First-principles data

| crystal | symmetry | system | method | defect formation energy [eV] |
|---|---|---|---|---|
| frohbergite (iron ditelluride) | - | neutral Fe vacancy, 24-atom cell, Fe-rich growth conditions | PET-OMat-S (machine-learned potential) | 0.99 |
| Ti2HfCN2 | I4/mmm | neutral Hf-on-Ti antisite, 30-atom cell, from the pure elements | r²SCAN | -0.19 |